Computed values

| Compound | Symmetry | Functional | Remark | Formation enthalpy [eV/atom] |
|---|---|---|---|---|
| hexagonal TaW3Se8 | P-6m2, #187 | N12 | doubtful: it includes the strain energy of another functional's geometry | -0.6 |
| hexagonal WPt5 | P-62m, #189 | r²SCAN | - | -0.2 |
| Pd3Ta2S8 | P-3m1 | PET-OMat-S+D3(BJ) (machine-learned potential) | - | -0.6 |
| K2TeF2Cl4 | I4/mmm | GGA-PBEsol | - | -1.6 |
| tetragonal BaPbTa2S6 | P4/mmm, #123 | GGA-PBEsol | - | -1.1 |
| cubic Hf3Pd | Pm-3n, #223 | PET-OMat-S (machine-learned potential) | - | -0.3 |
| orthorhombic AuBiOS | Cmme, #67 | LAK | doubtful: it includes the strain energy of another functional's geometry | -0.7 |
| Sr3TaN3 | Cmcm | r²SCAN | - | -1.1 |